Calculated properties

Crystal & Case & Method & Remark & Result \\
\hline
β-Si3N4(0001) with 6.0 OH and 6.0 NH per nm² & reaction O-[C3H9Si]* + Hf(NMe2)4 → O-Hf(NMe2)3* + [C3H9Si]NMe2 (Hf(NMe2)4 = tetrakis(dimethylamido)hafnium) at a full inhibitor layer of (dimethylamino)trimethylsilane (bound by SiMe3(NMe2) + H* → SiC3H9* + C2H7N; 2.0 per nm²), 1.50 nm² cell, gas at 10 Pa & transition-state theory on optB88-vdW//r2SCAN+rVV10 & not checked against measurements; from a constrained structure, not a true saddle; the slab has a lower form; with estimated vibrations & base-10 logarithm of the per-site net rate in s⁻¹ at 150 °C, assuming no competing reactions -23.5; base-10 logarithm of the per-site net rate in s⁻¹ at 250 °C, assuming no competing reactions -19.6; base-10 logarithm of the per-site net rate in s⁻¹ at 350 °C, assuming no competing reactions -16.9 \\
bare W(110) surface & reaction MoCl5 → MoCl4* + Cl* at a full inhibitor layer of diethyl sulfide (bound by Et2S → C2H5S* + C2H5*; 2.7 per nm²), at a gas pressure of 10 Pa, in a 1.48 nm² simulation cell & transition-state theory on r2SCAN+rVV10 & not checked against measurements; from a constrained structure, not a true saddle; the inhibitors move aside, over an unknown barrier; the product can fall back, so it assumes a further step that takes 1 s; with estimated vibrations & base-10 logarithm of the per-site net rate in s⁻¹ at 250 °C, assuming no competing reactions -5.6; base-10 logarithm of the per-site net rate in s⁻¹ at 400 °C, assuming no competing reactions -4.1; base-10 logarithm of the per-site net rate in s⁻¹ at 550 °C, assuming no competing reactions -3.2 \\
non-crystalline InGaZnO$_4$ with 6.9 surface OH groups per square nanometer & reaction [C4H9S]* + MoO2Cl2 → Cl* + [C4H9S]MoO2Cl at a full inhibitor layer of butanethiol (bound by BuSH + OH* → C4H9S* + H2O; 5.2 per nm²), at a gas pressure of 10 Pa, in a 1.16 nm² simulation cell & transition-state theory on r2SCAN+rVV10 & not checked against measurements; from a constrained structure, not a true saddle; one patch of a glass that a learned potential made; the slab has a lower form; the top may be a constrained point on the way into the layer; with estimated vibrations & base-10 logarithm of the per-site net rate in s⁻¹ at 250 °C, assuming no competing reactions -0.4; base-10 logarithm of the per-site net rate in s⁻¹ at 400 °C, assuming no competing reactions -0.4; base-10 logarithm of the per-site net rate in s⁻¹ at 550 °C, assuming no competing reactions -0.3 \\
clean NiAl(110) surface & reaction MoCl5 → MoCl4* + Cl*, at a gas pressure of 10 Pa, in a 0.92 nm² simulation cell & transition-state theory on optB88-vdW//r2SCAN+rVV10 & r2SCAN+rVV10 missed its lab check on sticking probabilities; a higher saddle may lie on the way; an upper limit; no saddle was found & base-10 logarithm of the per-site net rate in s⁻¹ at 150 °C, assuming no competing reactions 4.2; base-10 logarithm of the per-site net rate in s⁻¹ at 250 °C, assuming no competing reactions 4.1; base-10 logarithm of the per-site net rate in s⁻¹ at 350 °C, assuming no competing reactions 4.1; base-10 logarithm of the per-site net rate in s⁻¹ at 450 °C, assuming no competing reactions 4.1 \\
bare Cu(111) & reaction BuNH2 → C4H10N* + H* (by N-H scission; BuNH2 = butylamine), 0.88 nm² cell, gas at 10 Pa & transition-state theory on r2SCAN+rVV10 & this method missed its lab check on sticking probabilities; assumes that the H is carried off & base-10 logarithm of the per-site net rate in s⁻¹ at 150 °C, assuming no competing reactions -3.7; base-10 logarithm of the per-site net rate in s⁻¹ at 250 °C, assuming no competing reactions -2.4; base-10 logarithm of the per-site net rate in s⁻¹ at 350 °C, assuming no competing reactions -1.9; base-10 logarithm of the per-site net rate in s⁻¹ at 450 °C, assuming no competing reactions -1.6 \\
hydroxylated m-ZrO$_2$($\bar{1}$11) with 4.5 bridging OH/nm² & reaction C4H9S* → C4H8 + S* + H* at a full inhibitor layer of butanethiol (bound by BuSH + OH* → C4H9S* + H2O; 3.0 per nm²), slab cell with a surface area of 1.33 nm² & transition-state theory on HSE06-D3(BJ)//r2SCAN+rVV10 & r2SCAN+rVV10 missed its lab check on layers' densities and losses; the loss may only thin the layer; with estimated vibrations & base-10 logarithm of the per-site net rate in s⁻¹ at 150 °C, assuming no competing reactions -13.9; base-10 logarithm of the per-site net rate in s⁻¹ at 250 °C, assuming no competing reactions -8.7; base-10 logarithm of the per-site net rate in s⁻¹ at 350 °C, assuming no competing reactions -5.2; base-10 logarithm of the per-site net rate in s⁻¹ at 450 °C, assuming no competing reactions -2.7 \\
clean TiN(100) surface & reaction Mo(PhEt)2 → C16H19Mo* + H* (by C-H scission, on the surface's metal atoms; Mo(PhEt)2 = bis(ethylbenzene)molybdenum) at a full inhibitor layer of aniline (bound by aniline → C6H6N* + ½ H2; 4.5 per nm²), at a gas pressure of 10 Pa, in a 1.78 nm² simulation cell & transition-state theory on optB88-vdW//r2SCAN+rVV10 & not checked against measurements; a structure isn't fully relaxed; from a constrained structure, not a true saddle; the final products' energy is unknown; with estimated vibrations & base-10 logarithm of the per-site net rate in s⁻¹ at 150 °C, assuming no competing reactions -42.5; base-10 logarithm of the per-site net rate in s⁻¹ at 250 °C, assuming no competing reactions -34.7; base-10 logarithm of the per-site net rate in s⁻¹ at 350 °C, assuming no competing reactions -29.4 \\
bare Ru(0001) & reaction AlEt3 → AlEt2* + Et* (AlEt3 = triethylaluminium) at a full inhibitor layer of aniline (bound by aniline → C6H6N* + ½ H2; 1.9 per nm²), 1.57 nm² cell, gas at 10 Pa & transition-state theory on optB88-vdW//r2SCAN+rVV10 & not checked against measurements; from a constrained structure, not a true saddle; with estimated vibrations & base-10 logarithm of the per-site net rate in s⁻¹ at 150 °C, assuming no competing reactions 2.4; base-10 logarithm of the per-site net rate in s⁻¹ at 250 °C, assuming no competing reactions 2.6; base-10 logarithm of the per-site net rate in s⁻¹ at 350 °C, assuming no competing reactions 1.5 \\
non-crystalline SiO$_2$ with 4.1 surface OH groups per square nanometer & reaction OH* + PhSH → SPh* + H2O (PhSH = benzenethiol), at a gas pressure of 10 Pa, in a 1.45 nm² simulation cell & transition-state theory on r2SCAN+rVV10 & this method missed its lab check on sticking probabilities; one patch of a glass that a learned potential made; the slab has a lower form & base-10 logarithm of the per-site net rate in s⁻¹ at 150 °C, assuming no competing reactions -13.6; base-10 logarithm of the per-site net rate in s⁻¹ at 250 °C, assuming no competing reactions -11.4; base-10 logarithm of the per-site net rate in s⁻¹ at 350 °C, assuming no competing reactions -10.0; base-10 logarithm of the per-site net rate in s⁻¹ at 450 °C, assuming no competing reactions -8.9 \\
non-crystalline HfO$_2$ with 6.7 surface OH groups per square nanometer & reaction O-H* + HfCp2Me2 → O-Hf(C5H5)Me2* + CpH (HfCp2Me2 = bis(cyclopentadienyl)dimethylhafnium) at a full inhibitor layer of butanethiol (bound by BuSH + OH* → C4H9S* + H2O; 3.3 per nm²), at a gas pressure of 10 Pa, in a 1.19 nm² simulation cell & transition-state theory on optB88-vdW//r2SCAN+rVV10 & not checked against measurements; a surface atom is drawn up, over an unknown barrier; an unconfirmed saddle; one patch of a glass that a learned potential made; the separated products may be too high; with estimated vibrations & base-10 logarithm of the per-site net rate in s⁻¹ at 150 °C, assuming no competing reactions -24.1; base-10 logarithm of the per-site net rate in s⁻¹ at 250 °C, assuming no competing reactions -20.0; base-10 logarithm of the per-site net rate in s⁻¹ at 350 °C, assuming no competing reactions -17.2 \\
a-Si$_2$N$_2$O with NH$_2$, OH and NH surface densities of 1.7, 3.4 and 3.4 nm⁻² & reaction N-H* + RuO4 → N-RuO3(OH)*, at a gas pressure of 10 Pa, in a 1.18 nm² simulation cell & transition-state theory on r2SCAN+rVV10 & this method missed its lab check on sticking probabilities; an electron probably moves on adsorption; its edge-sharing tetrahedra may be unusually reactive; one patch of a glass that a learned potential made; the product can fall back, so it assumes a further step that takes 1 s; the slab has a lower form; with estimated vibrations & base-10 logarithm of the per-site net rate in s⁻¹ at 150 °C, assuming no competing reactions -17.6; base-10 logarithm of the per-site net rate in s⁻¹ at 250 °C, assuming no competing reactions -16.8; base-10 logarithm of the per-site net rate in s⁻¹ at 350 °C, assuming no competing reactions -16.2; base-10 logarithm of the per-site net rate in s⁻¹ at 450 °C, assuming no competing reactions -15.7 \\
H-terminated Si(100)-(2×1), one H per surface dimer atom & reaction Si-H* + PCl3 → Si-Cl* + PHCl2, at a gas pressure of 10 Pa, in a 1.18 nm² simulation cell & transition-state theory on rev-vdW-DF2//r2SCAN+rVV10 & this method missed its lab check on sticking probabilities & base-10 logarithm of the per-site net rate in s⁻¹ at 150 °C, assuming no competing reactions -9.3; base-10 logarithm of the per-site net rate in s⁻¹ at 250 °C, assuming no competing reactions -7.4; base-10 logarithm of the per-site net rate in s⁻¹ at 350 °C, assuming no competing reactions -6.1; base-10 logarithm of the per-site net rate in s⁻¹ at 450 °C, assuming no competing reactions -5.1 \\
bare Mo(110) surface & reaction Mo(MeCp)(CO)2(NO) → O* + C8H7MoNO2* (Mo(MeCp)(CO)2(NO) = dicarbonyl(methylcyclopentadienyl)(nitrosyl)molybdenum), at a gas pressure of 10 Pa, in a 1.12 nm² simulation cell & transition-state theory on rev-vdW-DF2//r2SCAN+rVV10 & this method missed its lab check on sticking probabilities; the adsorbed molecule has a nearly broken bond & base-10 logarithm of the per-site net rate in s⁻¹ at 150 °C, assuming no competing reactions 4.2; base-10 logarithm of the per-site net rate in s⁻¹ at 250 °C, assuming no competing reactions 4.2; base-10 logarithm of the per-site net rate in s⁻¹ at 350 °C, assuming no competing reactions 4.1; base-10 logarithm of the per-site net rate in s⁻¹ at 450 °C, assuming no competing reactions 4.1 \\
amorphous WO$_3$ with an OH density of 4.1 nm⁻², as a model of native W oxide & reaction O-H* + HfCp2Cl2 → O-Hf(C5H5)2Cl* + HCl (HfCp2Cl2 = dichlorobis(cyclopentadienyl)hafnium), at a gas pressure of 10 Pa, in a 1.46 nm² simulation cell & transition-state theory on ωB97M-V//r2SCAN+rVV10 & r2SCAN+rVV10 missed its lab check on sticking probabilities; a lower path may exist; a structure isn't fully relaxed; one patch of a glass that a learned potential made & base-10 logarithm of the per-site net rate in s⁻¹ at 150 °C, assuming no competing reactions 1.5; base-10 logarithm of the per-site net rate in s⁻¹ at 250 °C, assuming no competing reactions 0.7; base-10 logarithm of the per-site net rate in s⁻¹ at 350 °C, assuming no competing reactions 0.3; base-10 logarithm of the per-site net rate in s⁻¹ at 450 °C, assuming no competing reactions 0.0 \\
amorphous Al2O3 with 7.2 OH per nm² & reaction O-H* + SiH2Cl2 → O-SiH2Cl* + HCl, 1.11 nm² cell, gas at 10 Pa & transition-state theory on rev-vdW-DF2//r2SCAN+rVV10 & this method missed its lab check on sticking probabilities; includes a surface proton's move; one patch of a glass that a learned potential made; other bonds change too; the saddle covers only part of the step; the slab has a lower form & base-10 logarithm of the per-site net rate in s⁻¹ at 150 °C, assuming no competing reactions 4.4; base-10 logarithm of the per-site net rate in s⁻¹ at 250 °C, assuming no competing reactions 4.3; base-10 logarithm of the per-site net rate in s⁻¹ at 350 °C, assuming no competing reactions 4.1; base-10 logarithm of the per-site net rate in s⁻¹ at 450 °C, assuming no competing reactions 3.6 \\
bare TiSi$_2$ (C54) (001) & reaction Hf(NMe2)4 → C8H23HfN4* + H* (by C-H scission; Hf(NMe2)4 = tetrakis(dimethylamido)hafnium) at a full inhibitor layer of aniline (bound by aniline → C6H6N* + H*; 4.5 per nm²), less one molecule per cell,, at a gas pressure of 10 Pa, in a 1.57 nm² simulation cell & transition-state theory on r2SCAN+rVV10 & not checked against measurements; assumes that the H is carried off; other bonds change too; the inhibitors move aside, over an unknown barrier; the slab has a lower form; with estimated vibrations & base-10 logarithm of the per-site net rate in s⁻¹ at 150 °C, assuming no competing reactions -21.6; base-10 logarithm of the per-site net rate in s⁻¹ at 250 °C, assuming no competing reactions -18.9; base-10 logarithm of the per-site net rate in s⁻¹ at 350 °C, assuming no competing reactions -17.0 \\